| Crystal | Symmetry | Theory | Net magnetic moment [μB/atom] |
|---|---|---|---|
| Ag1 Gd1 Te4 Tl1 | P4/nmm, #129 | r²SCAN+rVV10 | 0.00 |
| SrHgF3 | I4/mmm | r2SCAN | 0.00 |
| Ca1 Ge3 Ni1 | I4mm, #107 | r2SCAN | 0.00 |
| Lu3Y2P4 | R-3m | PBE | 0.00 |
| Li1 O6 Ta1 W1 | Immm, #71 | r2SCAN | 0.00 |
| YMnNi2Al2 | P6/mmm | PBE | 0.46 |
| Ag1 Cu1 Lu2 Te4 | R3m, #160 | HSE06 | 0.00 |
| Ba1 La2 O5 Pd1 | P4/mbm, #127 | r2SCAN | 0.00 |
| ZrBr | P3m1 | r²SCAN+rVV10 | 0.00 |
| F8 Fe3 Na2 | R3m, #160 | PBE | 0.00 |
| Cu1 Pt1 Ti2 | I4/mmm, #139 | r2SCAN | 0.00 |
| Al3 Eu2 Lu4 Zn3 | I4/mmm, #139 | PBE | 0.00 |